## NiTi11O24 (C222)
r²SCAN+U results
calculated bandgap: 1.33 eV

## Hf2Sc4C5 (No. 12)
r²SCAN results
calculated bandgap: 0.00 eV